formula, space group, functional, result
orthorhombic Eu3Pd4As4, "Pmmm, no. 47", r2SCAN meta-GGA, Fermi-level DOS projected onto Eu 5d orbitals (per eV per Eu atom) 0.22; Fermi-level DOS projected onto Eu 4f orbitals (per eV per Eu atom) 1.55; Fermi-level DOS projected onto Pd 4d orbitals (per eV per Pd atom) 0.20; Fermi-level DOS projected onto As 4s orbitals (per eV per As atom) 0.017; Fermi-level DOS projected onto As 4p orbitals (per eV per As atom) 0.30
tetragonal V2MnIr2CuGa2, "P-4m2, no. 115", r2SCAN meta-GGA, V-site V_zz 1.15 ×10²¹ V/m²; V-site field-gradient asymmetry parameter 0.98; V quadrupolar coupling constant C_Q (absolute value) 1.45 MHz; V NQR frequency ν_NQR (highest line) 0.279 MHz; Mn-site V_zz 0.12 ×10²¹ V/m²; Mn-site field-gradient asymmetry parameter 0.00